Crystal; Symmetry; Method; Result
NaEuP3O9; P-1; DFT (r2SCAN); net magnetic moment μ 0.5 μB per atom
GaSiTe3; C2/m; r2SCAN+rVV10; energy spacing of the two uppermost valence bands 0.01 eV
Rb2CaThSe4; P2/m; DFT (r2SCAN); r2SCAN Eg w/o SOC 2.38 eV
Sr5MnN5; C2/m; DFT (r2SCAN); theoretical energy gap 0.1 eV
C3H5N3S; P21/c; r2SCAN+rVV10; energy spacing of the two uppermost valence bands 0.00 eV
MgMn2O4 (magnesium manganite); Imma; r2SCAN+U; "electron DOS effective mass 2.3 m_0; CB effective density of states at 300 K 8.7e+19 cm^-3; splitting between the lowest CB and the next like-spin CB 0.00 eV; mh* 1.2 m_0; mdh* 1.4 m_0; valence-band effective DOS at 300 K 4.1e+19 cm^-3"
Ca2Zn3AlGe4; P-4m2; DFT (r2SCAN); "per-atom electron population of the occupied Zn(3d) states 9.9; normalized first moment of the occupied Zn 3d projected density of states about EF -8.13 eV; per-atom electron population of the occupied Al(3p) states 2.2; normalized first moment of the occupied Al 3p projected density of states about EF -5.25 eV; per-atom electron population of the occupied Ge(4s) states 1.6; normalized first moment of the occupied Ge 4s projected density of states about EF -8.96 eV"
NH4SnBr3; R3; r2SCAN+rVV10; formation energy from the elements -0.6 eV atom⁻¹